Computed values

Compound	Symmetry	System	Functional	Remark	Result
rhombohedral MoCrCN	R3m	-	PET-OMat-S (machine-learned potential)	-	elastic tensor component C11 383.3 GPa; elastic tensor component C12 263.4 GPa; elastic tensor component C13 184.1 GPa; elastic tensor component C33 310.7 GPa; elastic tensor component C44 -25.96 GPa
trigonal ordered In0.5Ga0.5S0.25Se0.75	P3m1	-	PBE+D3(BJ)	-	incompressibility 29 GPa
rhombohedral Zr3CN	R-3	-	SCAN	doubtful: it includes the strain energy of another functional's geometry	ΔHf -1.18 eV per atom
HfO2	-	freestanding sheet, in-plane strain: -1.2%, biaxial	HSEsol	-	calculated smallest direct gap 6.707 eV